According to DFT (LDA), a neutral As vacancy (site 2 of 7) in In4Ga3As7 (P1) (28-atom cell) has a theoretical energy separation between the highest filled and lowest empty states of 0.000 eV.
At the DFT-HSE06 level, a substitutional Mn impurity at the Sc site (MnSc) in ScAlO3 perovskite (1 in 8) shows a theoretical energy separation between the highest filled and lowest empty states of 2.693 eV, a total spin magnetic moment of the cell of 4 Bohr magnetons and a maximum local spin moment of 3.827 Bohr magnetons.
According to DFT-HSE06, Na substituting for Cu (site 2 of 2) in Cu2ZnGeTe4 (I-4) (1 in 8) has a theoretical energy separation between the highest filled and lowest empty states of 0.835 eV.
According to HSE12s, a substitutional Mg impurity at the Na site (MgNa) in juangodoyite Na2CuC2O6 (P2_1/c) (1 in 8) has a theoretical energy separation between the highest filled and lowest empty states of 1.006 eV, a total spin magnetic moment of the cell of 3 Bohr magnetons and a maximum local spin moment of 0.820 Bohr magnetons.